LAK on r²SCAN geometries gives an O atom (bonded to 1 In and 2 Ga; 3.87 Å from the defect) at interstitial H (charge -1; as a hydroxyl; nearest metals Zn at 2.5 Å, In at 2.7 Å, In at 2.7 Å, Zn at 3.1 Å and In at 3.3 Å) in amorphous InGaZnO4 of low density (5.24 g/cm³) (remark: such values missed their lab check; a learned potential made the glass; it may ionize in a larger cell; metals trap two of the electrons, and in HSE06 such forms are almost never as stable as charge +1; includes a lasting rearrangement of the glass) a ¹⁷O quadrupolar coupling constant C_Q of 4.54 MHz.